Calculated properties

FeCoNi in I4mm, Mn substituting for Co, 1 in 9
functional: PBEsol
substitution energy: 0.21 eV

C3 Hf2 W2 in R$\bar{3}$m, Cl$_{C}$ defect (next to 3 Hf and 3 W), substituted fraction x = 1/12
functional: MACE-MPA-0 (machine-learned potential)
substitution energy: 2.45 eV

Lu4P2S3 in P-6m2, Si substituting for P (site 2 of 2), 1 in 6
functional: PBE
substitution energy: 1.64 eV

tetragonal strontium hafnate in I4/mcm, Pb$_{Sr}$ defect, substituted fraction x = 1/8
functional: r²SCAN
substitution energy: 4.47 eV

Al3 Cu2 in I4/mmm, Ge$_{Al}$ defect (next to 8 Al and 4 Cu), substituted fraction x = 1/15
functional: r²SCAN
substitution energy: 0.58 eV

S4 Sn1 Zr1 in P3m1, In$_{Sn}$ defect, substituted fraction x = 1/4
functional: r2SCAN+D3(BJ)
substitution energy: 0.73 eV

Sc2InAlO6 in R3, Sn substituting for Al, 1 in 4
functional: PBEsol
remark: doubtful: it includes the strain energy of another functional's geometry
substitution energy: 5.25 eV

As4 Ga5 P1 in I$\bar{4}$, Sn$_{Ga}$ defect (next to 3 As and 1 P), substituted fraction x = 1/15
functional: RPBE+D3
remark: doubtful: it includes the strain energy of another functional's geometry
substitution energy: 1.34 eV

CO$_{2}$ (carbon dioxide) in P3$_{1}$21, B$_{C}$ defect, substituted fraction x = 1/9
functional: PBEsol
substitution energy: -2.80 eV

Cd4 Te5 Zn1 in Cm, As$_{Te}$ defect (site 5 of 5), substituted fraction x = 1/15
functional: LDA
remark: doubtful: it includes the strain energy of another functional's geometry
substitution energy: 1.19 eV

GaB3As3Sb in Pmm2, Zn substituting for B (site 2 of 3), 1 in 12
functional: PET-MAD-S 1.6 (machine-learned potential)
substitution energy: -0.16 eV

Ge1 Si1 Ti1 V1 in Pm, Zn$_{Ge}$ defect, at a (010) biaxial strain of -0.8% (ordered structure's axes), site fraction 1/6
functional: r²SCAN
remark: doubtful: it includes the strain energy of another functional's geometry
substitution energy: 0.09 eV

hexagonal tungsten carbide in P$\bar{6}$m2, O$_{C}$ defect, -1.5% biaxial strain in the (0001) plane, 1/18 doping
functional: PBEsol
substitution energy: -1.76 eV

Mg2 S1 Se1 in P$\bar{4}$m2, As$_{Se}$ defect, substituted fraction x = 1/8
functional: PBEsol
substitution energy: 3.06 eV

Al5 As6 Ga1 in Pmm2, Sn$_{As}$ defect (site 2 of 4), substituted fraction x = 1/12
functional: revPBE+D3(BJ)
substitution energy: 2.00 eV

In1 N2 Sc1 in P3m1, O$_{N}$ defect (site 4 of 6), substituted fraction x = 1/18
functional: PBEsol
substitution energy: -2.29 eV

Pd2 Si4 Ti1 Zr1 in Pm, As$_{Si}$ defect (site 1 of 4), substituted fraction x = 1/16
functional: r²SCAN
substitution energy: -0.21 eV

Zr2SSe2Te in P3m1, Ta substituting for Zr (6-fold site), 1 in 8
functional: rVV10
substitution energy: 1.67 eV

Cd4 S1 Se5 Zn2 in P3m1, Au$_{Zn}$ defect (site 2 of 2), substituted fraction x = 1/6
functional: LDA
remark: doubtful: it includes the strain energy of another functional's geometry
substitution energy: 2.35 eV

KFeCl$_{4}$ (potassium tetrachloroferrate(III)) in P2$_{1}$/c, Se$_{Cl}$ defect (site 2 of 4), substituted fraction x = 1/16
functional: MACE-MPA-0 (machine-learned potential)
substitution energy: 2.11 eV

MoN in P63/mmc, P substituting for N, 1 in 16
functional: LDA
remark: doubtful: it includes the strain energy of another functional's geometry
substitution energy: 2.50 eV

Cu2 Ni1 in Fm$\bar{3}$m, Mn$_{Ni}$ defect, substituted fraction x = 1/8
functional: PBE
remark: doubtful: it includes the strain energy of another functional's geometry
substitution energy: 0.33 eV

Hf1 N4 Zr3 in R$\bar{3}$m, Sn$_{Zr}$ defect (site 2 of 2), substituted fraction x = 1/12
functional: PET-MAD-S 1.6 (machine-learned potential)
substitution energy: 6.01 eV

Pd2 Se2 Te4 Ti1 in P3m1, Cl$_{Te}$ defect (site 1 of 4), substituted fraction x = 1/16
functional: PBE+D3(BJ)
substitution energy: -0.74 eV